We ran r²SCAN on Zn diffusion along the Σ5 (310)[001] symmetric tilt grain boundary in bcc Mo (remark: this method missed its lab check) and found that its energy of the substitutional Zn above the most stable state of Zn there is 0.00 eV and its energy of the Zn interstitial or interstitialcy above the most stable state of Zn there is 1.14 eV.